Al1 As1 S1 Zn1 (Pmn2₁) by r2SCANh => ε_∞ 6.51, lowest zone-centre optical mode frequency 81 cm^-1, highest Γ-point phonon frequency including LO–TO splitting 430 cm^-1
Be1 S4 Zn3 (R3m), temperature: 600, carriers: electrons, doping: 19 by AMSET, without screening, in r2SCAN with spin-orbit coupling => AMSET-calculated electron mobility μ_e at 600 K 62 cm2/V·s, thermoelectric power from AMSET for 10¹⁹ electrons/cm³ at 600 K -243 μV K⁻¹, maximum n-type power factor at 600 K (AMSET) 11.0 μW/(cm K²)
As6 Ca5 Ga2 (Pbam) by DFT-r2SCAN => formation energy per atom -1.13 eV atom⁻¹
GdRu3B2 (P6/mmm), (11-20) surface by DFT-r2SCAN => surface formation energy 2.26 J/m^2
double perovskite strontium nickel molybdate (I4/m) by r2SCAN+U => mean free path at which the normalized cumulative κ_ph reaches 0.5 at 300 K in r²SCAN+U BTE calculations 2.7 nm, four-phonon contribution to the total scattering rate of heat-carrying phonons at 300 K (BTE, r2SCAN+U) 19.0 %
La1 Ni1 Si2 (Cmcm) by DFT-PBEsol => modulus of elasticity in shear 73 GPa, Young's modulus 181 GPa
CrB-type SrSi (Cmcm) by isotropic Eliashberg theory in PBEsol => superconducting transition temperature from isotropic Eliashberg theory 0.0 K
Bi3 Ca4 Gd1 (P3̄1m) by DFT-r2SCAN => mean atomic volume 32.1 Å³/atom